When Al5In2GaAs8 in I-4m2 is calculated with DFT-PBE (remark: doubtful: it includes the strain energy of another functional's geometry), the excess enthalpy over a mechanical mixture of P4̄3m InGa₃As₄ and P4̄3m Al₃InAs₄ is 0.745 meV atom⁻¹.
When a nanosheet of Ge₄P₂BrCl is calculated with DFT-PBEsol (remark: doubtful), the conduction band minimum below the vacuum level is 4.2 eV.
When Cu substituting for Ni (site 6 of 6) in PtNi3Ge2Si2 in Pm (8.33% Cu) is calculated with RPBE, the density of states within about 0.4 eV of the Fermi energy is 0.315 states/eV per atom.
When Cl substituting for S in pyrite-type CdS2 in Pa-3 (12.5% Cl) is calculated with DFT-r2SCAN (remark: doubtful: the moment doesn't fit the electron count, so bands are partly filled on this k-mesh), the calculated maximum gap around the Fermi energy is 1.697 eV and the calculated HOMO-LUMO gap is 0.000 eV.
When the (112̄0) surface plane of ordered InP₀.₅As₀.₅ in R3m, rhombohedral (8.5 Å thick film) is calculated with r2SCAN+D4, the calculated minimum direct band gap is 1.416 eV.
We ran DFT-PBE on the (101) surface of Ce2O2Te in I4/mmm (3.9 Å film) and found that its E_surf is 0.7 J/m2.
When a sheet of MoReS4 in Cm (2 layers) is calculated with r2SCAN+rVV10, the vacuum work function is 4.6 eV.
When the (010) surface of PdSe2 in Pa-3 (9.4 Å film) is calculated with DFT-PBE (remark: doubtful: it includes the strain energy of another functional's geometry), the E_surf is 0.1 J/m2.
We ran DFT-PBEsol on a neutral Al vacancy defect (Vac(Al)) (site 2 of 6) in Al₆P₅As in Pm, monoclinic (24-atom host supercell) (remark: doubtful: the moment doesn't fit the electron count, so bands are partly filled on this k-mesh) and found that its total spin magnetic moment of the cell is 0.626 μB and its max. atomic spin moment m_s is 0.128 μB.
We ran Stillinger-Weber (force field) on Cd₂Zn₃S₃Se₂ in Cm, monoclinic and found that its compression modulus is 70 GPa.
When NbScC₂ in R3̄m, rhombohedral is calculated with DFT-PBEsol, the lowest optical phonon frequency at Γ (imaginary shown as negative) is 210.4 1/cm.
When Ni₂Co₂GeSi₃ in Pm, monoclinic is calculated with DFT-PBEsol, the formation energy from the elements is -0.5 eV atom⁻¹.